DFT results

Compound & Case & Method & Remark & Result \\
\hline
amorphous InGaZnO4 (cooled at 270 K/ps) & Zn atom (bonded to 4 O; 3.28 Å from the defect) at an O vacancy (charge 0; the missing O was bonded to 2 In and 2 Zn; nearest metals In at 1.4 Å, Zn at 2.0 Å, Zn at 2.0 Å, Zn at 3.3 Å and Ga at 3.3 Å) & DFT (r2SCAN) & such values missed their lab check; a learned potential made the glass; the structure isn't a minimum in HSE06; includes a lasting rearrangement of the glass & C_Q (e²qQ/h) of ⁶⁷Zn -14.8 MHz; EFG tensor asymmetry 0.50 \\
a-InZnO (In:Zn = 1:3) & Zn atom (bonded to 4 O; 3.19 Å from the defect) at an O vacancy holding two H (charge +2; as one H on metal and a hydroxyl; the missing O was bonded to 1 In and 3 Zn; nearest metals Zn at 1.9 Å, Zn at 1.9 Å, In at 2.4 Å, Zn at 2.5 Å and Zn at 3.0 Å) & HSE06 on r2SCAN geometries & such values missed their lab check; a learned potential made the glass & C_Q (e²qQ/h) of ⁶⁷Zn -25.1 MHz \\
In-Ga-Zn oxide (amorphous, 5:1:6 metal atomic ratio) & Zn atom (bonded to 4 O; 3.24 Å from the defect) at an O vacancy (charge +2; the missing O was bonded to 2 In and 2 Zn; nearest metals Zn at 2.3 Å, In at 2.4 Å, Zn at 2.5 Å, In at 2.6 Å and Zn at 3.0 Å) & DFT (r2SCAN) & such values missed their lab check; a learned potential made the glass & C_Q (e²qQ/h) of ⁶⁷Zn 23.0 MHz; EFG tensor asymmetry 0.36 \\
In-Ga-Zn oxide (amorphous, 1:1:4 metal atomic ratio) & Zn atom (bonded to 4 O; 3.84 Å from the defect) at an O vacancy holding two H (charge 0; as two H on metals; the missing O was bonded to 1 Ga and 2 Zn; nearest metals Zn at 1.8 Å, Zn at 1.9 Å, Ga at 2.4 Å, Zn at 3.3 Å and Ga at 3.3 Å) & HSE06 on r2SCAN geometries & such values missed their lab check; a learned potential made the glass & C_Q (e²qQ/h) of ⁶⁷Zn 16.9 MHz \\